Simulation summary

## β-Si3N4(0001) with 6.0 NH2 and 6.0 NH per nm², band of the symmetric N-H stretch of weakly hydrogen-bonded NH2 bonded to Si (7 modes per cell) at the reacting site before the step N-H* + MoF6 → N-MoF5* + HF, 1.5 nm² cell
DFT-PBEsol results
average length of the bonds undergoing the stretching vibration: 1.023 Å

## beta-Ga2O3 (C2/m), vacancy on O's site, threefold (two tetrahedral Ga neighbors) O site, charge +2, no free-carrier scattering, 1e20 defects/cm³, axes b < c < a
HSE06 (partly with r2SCAN force constants) + T-matrix and Boltzmann transport results
remark: the same calculation in r2SCAN missed its lab check on dopants that give free carriers; the defect's scattering is probably a little low; a lower structure may have been missed; this charge state may not be the stable one
lattice thermal conductivity κ_lat in the [100] direction at 300 K: 9.68 W/m-K
lattice thermal conductivity along the b axis at 300 K: 14.3 W/m-K
phonon thermal conductivity normal to the (001) plane at 300 K: 12.7 W/m-K

## the gas-phase dissociation MoCl(NMe2)⁻ → Mo(NMe2)⁻ + Cl
ωB97M-V//ωB97X-D3(BJ) results
remark: not checked against measurements; a ground state's spin is unsure
ΔE_diss(0 K): 5.00 eV

## C3H8NO2S⁺ = C3H7NO2S + H⁺ in aqueous solution, ligand, in any protonation state: L-cysteinate
ωB97M-V/C-PCM//B3LYP-D4 with no outer waters and a literature proton hydration energy results
remark: the same calculation in ωB97M-V/SMD missed its lab check
negative base-10 logarithm of the acid dissociation constant at 25 °C: 0.3

## F on O's site in a stack of monoclinic HfO2(010) between Pt(111) electrodes, 2.4 Å from the electrode's outer plane at interface 1, at a site bonded to 2 Hf + 1 Pt, 9.4×10¹³ per cm²
DFT-PBEsol results
remark: one site in one model
Bader electrons gained by the electrode from the defect: 0.33
net atomic charge of F from Bader analysis: -0.78 e

## a 4-atom Ni cluster on bare α-Al2O3(0001), unreacted with the surface
r2SCAN+rVV10 results
remark: this method missed its lab check; the flat form isn't level
energy of the heaped or upright form less the flat-lying form: 0.44 eV

## OH-terminated amorphous SiO2 (4.1 OH nm⁻²), reaction O-H* + Ru(PhEt)(Et-chd) → O-Ru(PhEt)(Et-chd·H)* (Ru(PhEt)(Et-chd) = (1-ethyl-1,4-cyclohexadiene)(ethylbenzene)ruthenium), 1.45 nm² supercell
rev-vdW-DF2//r2SCAN+rVV10 results
remark: r2SCAN+rVV10 missed its lab check on barriers; a higher saddle may lie on the way; a lower path may exist; an approximate top, which may be no true saddle; one patch of a glass that a learned potential made; the slab has a lower form
transition-state energy referenced to the reactants at infinite separation: -0.64 eV

## gas-phase reaction YCp3(AsH3) → YCp3 + AsH3
r2SCAN-D4//PBE0-D3(BJ) results
remark: not checked against measurements
BDE_298: 37.5 kJ/mol

## V_S + V_S (adjacent, same plane) in freestanding 1L WS2 (2H phase)
dielectric-dependent range-separated hybrid r2SCAN results
stable charge state at midgap Fermi level: 0.00 e
most positive stable charge state: 0.00 e
minimum stable charge state: -1 e

## surface reaction CCO_ads → C2_ads + O_ads on Mo(110) with 10.7 × 10¹⁴ cm⁻² of preadsorbed O, surface cell area 1.12 nm²
r2SCAN+rVV10//rev-vdW-DF2 results
remark: not checked against measurements; the layer rearranges into a higher form than its reference, and a lower one may exist; the layer has a lower arrangement that the search missed
energy change of the surface reaction, each species adsorbed on its own: -0.17 eV

## first intermediate in the aqueous cleavage of the B-N bond of B(OH)2-NHBH2 (a cluster model of boron nitride) by HF with H3O⁺, 3 further explicit waters, etchant at 1 mol/L, its parts already together, associative path; at this point: adduct
ωB97M-V/SMD//B3LYP-D4 results
B-N WBO (bond to leaving group): 0.81
charge of the central B in Knizia's intrinsic atomic orbital scheme: 0.91 e
leaving-nitrogen IAO charge: -0.81 e
B–F Wiberg index for the newly created bond: 0.67

## a-InGaZnO4, Ga atom (neighbours O at 1.80, 1.86 and 1.98 Å; H at 1.55 Å; nearest metal Zn at 2.77 Å; 1.55 Å from the defect) at an O vacancy holding one H (charge -1; as H on metal; the missing O was bonded to 2 Ga and 1 Zn; nearest metals Ga at 1.6 Å, Zn at 1.6 Å, Ga at 1.9 Å, Zn at 3.6 Å and Ga at 3.8 Å)
DFT (r2SCAN) results
remark: such values missed their lab check; a learned potential made the glass; metals trap two of the electrons, and in HSE06 such forms are almost never as stable as charge +1; includes a lasting rearrangement of the glass; the sign means little, as η is near 1
⁷¹Ga NMR quadrupolar coupling parameter C_Q: 29.1 MHz
EFG asymmetry parameter η: 0.90

## second intermediate in the aqueous cleavage of the Si-O bond of Si(CH2Cl)(OH)2-OSiH3 (a cluster model of a low-k film or a silane's monolayer) by HF, 3 further explicit waters, etchant at 1 mol/L, associative path; at this point: adduct
ωB97M-V/SMD//B3LYP-D4 results
Si-O WBO (bond to leaving group): 0.35
charge of the central Si in Knizia's intrinsic atomic orbital scheme: 1.83 e
leaving-oxygen IAO charge: -0.85 e
Si–F Wiberg index for the newly created bond: 0.52

## gas-phase reaction Cu(hfac)(CO) → Cu(hfac) + CO, hfac: hexafluoroacetylacetonato
ωB97M(2)//PBE0-D3(BJ) results
remark: this method missed its lab check
BDE_298: 174.6 kJ/mol

## N on O's site in amorphous In2O3, at an O site originally bonded to In at 2.12 Å, In at 2.15 Å, In at 2.17 Å, In at 2.47 Å
HISS results
remark: a learned potential made the glass; not checked against measurements, and a related check on crystals missed; a single hole may be bound too weakly; one site in one model; includes a lasting rearrangement of the glass
donor ionization energy (+1/0): 0.44 eV
trap level E_t − E_v (+1/0): 2.52 eV

## gaseous TaCl4(NHtBu)⁻, doublet, anion of: (tert-butylamido)tetrachlorotantalum
ωB97X-D3(BJ) results
zero-point energy E_ZP: 3.904 eV

## pristine Ru(0001), surface Ru atom (bonded to 9 Ru, and to 2 C of the adsorbate; level with the adsorbate-free surface's top heavy atom; one of 2 alike) beside the adsorbed product of the step aniline → NHPh* + H* (aniline dissociates at a bond to H), surface coverage 0.99 nm⁻²
r2SCAN+rVV10 results
remark: the product may have lower forms
shortest Ru–Ru bond: 2.58 Å
largest bonded Ru–Ru distance: 2.79 Å
shortest Ru(surface)–C(adsorbate) bond length: 2.14 Å
longest Ru–C(ads) bond length: 2.49 Å

## polar orthorhombic (Pca21) ZrO2 with Ge on 6.25% of the cation sites, one Zr30Ge2O64 quasi-random supercell as a single-domain (111) film, equibiaxial strain of 0%, Voigt axes set with 1 on the long axis and 3 on the polarization vector counted from the fluorite structure
DFT (LDA) results
remark: not checked against measurements
d33,eff of a clamped film along the film normal: -2.47 pm/V

## dissociative electron ionisation of an isolated TaCl4(OCH2CF3) molecule into TaCl4⁺, neutral OCH2CF3 and 2 outgoing electrons
r2SCAN-D4//ωB97X-D3(BJ) results
remark: not checked against measurements
thermochemical onset at 0 K: 11.01 eV

## Ni(tmeda)(CH3)Cl adsorbed on Al/Ni-terminated NiAl(110), tmeda: tetramethylethylenediamine
rev-vdW-DF2 results
remark: a bond is so stretched that an adsorbate may be little more than its pieces
net QTAIM charge on the adsorbate: -0.79 e
adsorption-induced work function change at a coverage of one adsorbate per 1.64 nm²: -1.10 eV
upper end of the adsorbate's harmonic vibrational spectrum: 3057 cm^-1

## H at the Ta-terminated Cu(111)/B1-TaN(111) coincidence interface, one solute per 0.72 nm² of interface, lattice-matched at 13:9 surface cells with a 13.9° twist, mismatch strain of -2.3% and -2.3% taken up by TaN
DFT (r2SCAN) results
remark: this method missed its lab check; an idealized interface, with no sites tried inside the TaN; the partner has distorted; the conductor would break within itself first
Rice-Wang strengthening energy per solute atom (positive = strengthening, negative = embrittling), solute remaining on the TaN surface: -1.21 eV
areal change in work of separation caused by the solute (negative if embrittling), solute on the TaN fracture surface: -0.27 J/m2

## Si(111), with one Cl on each top Si atom, etch step Cl(g) → Cl (on the site's own Si), with the surface's Si-Si and Si-Si (the named bond) parted (the first reaction of Cl• near the Si-Si back bond of (*Si)2SiCl2; once the site has reacted with 1 Cl2), 1.15 nm² cell
RPBE//r2SCAN+rVV10 results
remark: not checked against measurements; an adsorbed atom starts beneath the surface; includes the strain of a crowded layer; without the halogen atom's spin-orbit coupling
ΔE_ads before reaction (negative if bound): -0.22 eV

## bare W(110) surface, reaction MoF6 → MoF5* + F* at a full inhibitor layer of aniline (bound by aniline → C6H6N* + ½ H2; 2.0 per nm²), supercell area 1.48 nm², p_gas = 10 Pa
transition-state theory on optB88-vdW//r2SCAN+rVV10 results
remark: not checked against measurements; an unconfirmed saddle; with estimated vibrations
Arrhenius E_a of the reaction from the adsorbed state at 400 °C: 0.37 eV
log k (base 10, k in s⁻¹) for the surface reaction from the adsorbed state at 400 °C: 10.5
base-10 logarithm of the reactive sticking coefficient, 400 °C: 0.0

## polar o-Hf0.5Zr0.5O2 with 3.12% of the cations replaced by Ba and 1.56% of the O sites left vacant as compensation, one Zr16Hf15BaO63 quasi-random supercell as a single-domain (001) film, equibiaxial strain of -3%, Voigt axes set with 1 on the long axis and 3 on the polarization vector counted from the fluorite structure
DFT (r2SCAN) results
remark: not checked against measurements; functionals disagree widely
stress-form piezoelectric constant (e33): -0.43 C/m²